- tetragonal double perovskite Sr₂ZnWO₆: r2SCAN, averaged at 300 K mean hole mass 1.07 mₑ
- ThSeS (No. 62): a calculation of effective masses (r2SCAN on HSE06's structure, without spin-orbit coupling) mean hole mass 0.56 mₑ, density-of-states mass of the electrons 0.56 mₑ, electron mass in the lightest direction 0.54 mₑ, electron mass in the heaviest direction 0.60 mₑ, electrons' distance to the next band at their edge 0.95 eV, density-of-states mass of the holes in r2SCAN 0.56 mₑ
- Cd₅Te₄Cl₂ (No. 15): r2SCAN+rVV10, averaged at 300 K mean hole mass 0.80 mₑ
- Ag2FeGaTe4 (P-4m2): r2SCAN+rVV10, averaged at 300 K mean hole mass 0.63 mₑ